{"compound": "lutetium zinc germanide Lu2ZnGe2", "space_group": "Immm, orthorhombic", "method": "HSE06", "bulk modulus [GPa]": 83}
{"compound": "intermetallic Rh3AgCu2Al2", "space_group": "Pmmm, orthorhombic", "method": "r2SCAN", "bulk modulus [GPa]": 187}
{"compound": "CuNb2Sb3", "space_group": "P-4m2", "method": "HSE12", "bulk modulus [GPa]": 137}
{"compound": "Ti4W5", "space_group": "I4/mmm", "method": "MACE-MPA-0 (machine-learned potential)", "bulk modulus [GPa]": 197}
{"compound": "intermetallic WPd6Ga", "space_group": "P4/mmm, tetragonal", "method": "MACE-MPA-0 (machine-learned potential)", "bulk modulus [GPa]": 181}
{"compound": "intermetallic V7Ir", "space_group": "I4/mmm, tetragonal", "method": "HSE06", "bulk modulus [GPa]": 239}
{"compound": "intermetallic TaRuFeAl", "space_group": "F-43m, cubic", "method": "N12", "bulk modulus [GPa]": 249}
{"compound": "BaTeWO6", "space_group": "P3, trigonal", "method": "PBEsol", "bulk modulus [GPa]": 50}
{"compound": "Pd5Au", "space_group": "P4/mmm", "method": "r2SCAN", "bulk modulus [GPa]": 180}
{"compound": "hafnium niobium nitride Hf4NbN4", "space_group": "I4/m, tetragonal", "method": "r2SCAN", "bulk modulus [GPa]": 254}
{"compound": "Hf3Ti3CoSb2", "space_group": "P-62m", "method": "SG4", "bulk modulus [GPa]": 134}
{"compound": "intermetallic Ni4Pd3In3", "space_group": "P2/m, monoclinic", "system": "lattice fixed to that of Ni4Cu3In3", "method": "PBEsol", "bulk modulus [GPa]": 183}